Calculated properties

## near-interfacial V_O defect with one N atom added, a-Al2O3 on a-InGaZn4O7, at a depth of 1.0 Å in amorphous InGaZn4O7 from interface 1
HSE06 results
remark: one site in one model; a metastable level; the glass itself may hold the carrier; includes a wider rearrangement of the stack; this method missed its lab check
transition level above valence band of amorphous InGaZn4O7 (+2/+1): 1.54 eV

## near-interfacial V_O defect with one N atom added, a-HfO2 on a-InGaZn4O7, at a depth of 2.7 Å in amorphous InGaZn4O7 from interface 1
HISS results
remark: one site in one model; a metastable level in HSE06; the same calculation in HSE06 missed its lab check
transition level above valence band of amorphous InGaZn4O7 (+1/0): 1.81 eV